DFT results

When the (010) surface plane of cobalt aluminum silicide Co4Al5Si [C2/m, No. 12] (4.0 Å slab) is calculated with r²SCAN, the WF is 4.62 eV.

We ran r²SCAN on the (100) surface plane of Mg-La-Ir compound Mg4LaIr2 [P4_2/mnm, No. 136] (12.6 Å slab) and found that its WF is 3.81 eV.

When the (001) surface plane of NpAs (neptunium monoarsenide) [Fm-3m, No. 225] (11.4 Å slab) is calculated with optPBE-vdW, the WF is 3.96 eV.

When the (10-11) surface plane of Ta-Nb-Co compound Ta2Nb5Co6 [R-3m, No. 166] (4.2 Å slab) is calculated with r²SCAN, the WF is 4.21 eV.